According to HSE06, ClMgO₆Tl in P312 has an energy of formation of -0.2 eV per atom.

At the r²SCAN level, Cd₂Mg₄S₃Te₃ in P1 shows an energy of formation of -1.1 eV per atom.

According to PET-MAD-S 1.6 (machine-learned potential), AlAs₅B₄ in R3m has a volume of 15 Å³ per atom.

According to GFN1-xTB (tight binding), Mo₂S₅SeTi in P3m1 (remark: doubtful: it relaxed to a cell whose proportions differ from the given one's by over 8%; without LO-TO splitting) has a top optical phonon of 393 cm⁻¹.

According to r2SCAN-L, AlTiPt6 in P4/mmm has an energy of formation of -0.8 eV per atom.

At the mBJ level, Ag₃FO₄S in P4̄3m shows a calculated smallest direct gap of 3.724 eV.

According to PBEsol, Ba₂LaO₆Pd in Fm3̄m (remark: without LO-TO splitting) has a top optical phonon of 700 cm⁻¹.

According to r²SCAN, Ba₂H₈PdPt in C2/m has a mean distance from the Ba site to its 12 nearest neighbours of 2.865 Å.